Ti2NbCo8Al intermetallic [Fmmm, #69]; GGA-PBEsol; mean Nb–neighbor distance (12 nearest neighbors): 2.561 Å
Al2Co6NbRh6Ta [Imm2, #44]; r²SCAN; mean Nb–neighbor distance (12 nearest neighbors): 2.644 Å